DFT results

SOGGA11 gives Co3Pd2Pt [P3m1, No. 156] a mean density of states in a window of roughly ±0.4 eV centred on E_F of 1.244 states/eV per atom, a spin polarization near the Fermi level of -61.44 % and a highest spin moment of any atom of 1.967 μB. OFR2 gives AsSc2Se [R-3m, No. 166] a mean density of states in a window of roughly ±0.2 eV centred on E_F of 0.429 states/eV per atom and a ⟨v_F⟩ of 5.419 10⁵ m/s. PBEsol gives CaPt2In [P63/mmc] a lowest zone-center optical phonon frequency (negative if imaginary) of 52.32 1/cm. PBEsol gives Hf2NiSi3 [Fmmm, No. 69] an E_form of -0.7 eV per atom. PET-MAD-S 1.6 (machine-learned potential) predicts that the point defect Bi_Sc (4-fold site) in Co2Sc5Te [Fmmm, No. 69] (site fraction 1/20) has a substitutional energy of -0.7 eV. HSE06 predicts that Cs4Sb2O5 [Cm] has a computed largest E_g near the Fermi energy of 3.892 eV and a computed HOMO-LUMO gap of 3.892 eV. r2SCAN+SOC predicts that Al2Ga2NP3(0 1 0) surface [Cm, No. 8] (film thickness 9.1 Å) has a computed lowest direct bandgap of 1.458 eV. PBEsol gives the point defect In_Sb in AsSb3Zr5 [P6_3/mcm, No. 193] (site fraction 1/12) a substitutional energy of 0.4 eV. r2SCAN predicts that a (001) slab of Pt2Ta (approximately 8 Å in thickness, {11-20}-oriented with respect to the parent hexagonal axes) has a mean density of states in a window of roughly ±0.2 eV centred on E_F of 0.467 states/eV per atom. MACE-MPA-0 (machine-learned potential) predicts that IrZnIn2 [P63/mmc] has an E_form of -0.1 eV per atom. r2SCAN predicts that the neutral point defect Mg_Ir in Ir4Mg3Zr [P4/mmm, No. 123] (supercell of 32 atoms) (remark: doubtful: the result may have an error that comes from the set-up or the analysis) has an average displacement of first-nearest-neighbor atoms away from the defect site of 0.027 Å. MACE-MPA-0 (machine-learned potential) predicts that Co4Cu6NiPdRu2 [Amm2, No. 38] has an E_form of 0.1 eV per atom. r2SCAN+rVV10 predicts that the (010) surface of La2NiTiO6 [P21/c] (8.3 Å film) has a surface energy γ of 1.5 J m⁻². HSE06 gives Ti4PdS8 [I-4m2] (remark: doubtful: it includes the strain energy of another functional's geometry) an E_form of -1.3 eV per atom. PET-MAD-S 1.6 (machine-learned potential) predicts that the neutral point defect V_Zr in Se3YZr [P-1, No. 2] (30-atom supercell, referenced to the pure elements) has a formation energy E_f of 1.9 eV. PBEsol predicts that AlCu5(10-10) surface [P-62m, No. 189] (film thickness 11.5 Å) has a surface energy γ of 1.9 J m⁻². HSE06 predicts that Cd3PbSe2Te2(0 1 0) surface [Amm2, No. 38] (film thickness 5.0 Å) has a computed lowest direct bandgap of 1.827 eV. PBEsol gives Al3Ta2(1 0 0) surface [Fdd2, No. 43] (film thickness 9.1 Å) a surface energy γ of 1.8 J m⁻². r2SCAN gives CdO3SnZn(0 1 0) surface [P2_1/m, No. 11] (film thickness 6.6 Å) an ionization potential of 5.1 eV. PBEsol predicts that a neutral Y-on-Al antisite (8-fold site) in Y5PdAl4 [P4/mmm] (40-atom cell, from the pure elements) has a formation energy E_f of 1.6 eV. HSE06 predicts that Ge2Mg2S2SeTe [Cm, No. 8] has a median photon energy of the optical transitions of 3.984 eV and an energy of mixing ΔE_mix (reference states: Ge2Mg2S3Te and Ge2Mg2Se3Te, both in space group Cm) of 6.206 meV atom⁻¹. r2SCAN+rVV10 predicts that F6Li2Zr(10-10) surface [P-31m, No. 162] (film thickness 12.9 Å) has an ionization potential of 9.3 eV. r2SCAN+rVV10 predicts that STe3Zn4 [P-43m, No. 215] has an energy of mixing ΔE_mix (reference states: ZnS and ZnTe, both in space group F-43m) of 45.72 meV atom⁻¹. PBEsol predicts that a (10-10) film of Ag5Al (about 9 Å thick ({11-20} on the underlying hexagonal axes)) has a vacuum work function of 4.4 eV. r2SCAN+D3(BJ) predicts that the point defect I_Se in Mo2S2SeTe [P-6m2, No. 187] (site fraction 1/6) has a substitutional energy of 1.7 eV. PBEsol predicts that Hf2RhZn(1 1 0) surface [P4/mmm, No. 123] (film thickness 7.0 Å) has a mean density of states in a window of roughly ±0.2 eV centred on E_F of 0.861 states/eV per atom. r2SCAN gives NiPt5(0 1 0) surface [Cmmm, No. 65] (film thickness 11.6 Å) a magnetization M of 0.3 μ_B/atom. PBEsol gives Li substituting for Ir in Nb3Ir [Pm-3n] (1 in 8) a substitutional energy of 3.3 eV. rev-vdW-DF2 predicts that BiSSbTe2 [Cm, No. 8] has a lattice parameter a of 19.78 Å, a b lattice parameter of 4.240 Å, a c lattice constant of 7.347 Å, a density of 6.717 g/cm3, an average nearest-neighbor distance of 2.913 Å and a β (conventional cell) of 97.22 deg. PBEsol predicts that C2HfP2Zr5 [Amm2, No. 38] has an E_form of -1.2 eV per atom. r2SCAN+rVV10 gives Hf4NiSn(1 0 1) surface [P4/mcc, No. 124] (film thickness 6.3 Å) a surface energy γ of 1.9 J m⁻². r2SCAN gives P substituting for O (next to 1 Ge) in CaTiGeO5 [C2/c] (1 in 20) a net spin magnetic moment per cell of 1 μB and a highest spin moment of any atom of 0.381 μB.